Simulation summary

Compound & Symmetry & Case & Functional & Remark & Specific surface energy [J/m2] \\
\hline
MoRu₇ (202̄1) surface & P6̄m2 & - & DFT-r2SCAN & - & 3.13 \\
NiSeO4 & Cmcm & (111) surface & r²SCAN+U & - & 0.67 \\
ordered CdSiSb₁.₅P₀.₅ (3 1 0) surface & C2 & - & DFT-r2SCAN & may be polar & 0.57 \\
Ba₂CaO₃ (0 1 1) surface & Fddd & - & DFT-r2SCAN & - & 0.54 \\
Ba₂LaCu₂TaO₈ (1 0 1) surface & P4/mmm & - & DFT-r2SCAN & - & 1.09 \\
Li4MgGe & P6/mmm & (10-12) surface & DFT-r2SCAN & - & 0.66 \\
Hf₂Ta₂C₃ (1 0 1) surface & C2/m & - & DFT-r2SCAN & - & 2.33 \\
SrMg₂Ga₂N₄ (2 0 3̄) surface & C2/m & - & DFT-r2SCAN & - & 1.10 \\
Ca₃AsP₂ (112̄0) surface & P6̄2m & - & DFT-r2SCAN & - & 0.80 \\
SrAu₃Ga₄ (1 1 3) surface & P4/mmm & - & DFT-r2SCAN & - & 0.85 \\
Cu₃In (101̄0) surface & P6₃/mmc & - & DFT-r2SCAN & - & 0.98 \\
ordered ZnSnAs₀.₅P₁.₅ (1 1 1̄) surface & C2 & - & DFT-r2SCAN & - & 0.78 \\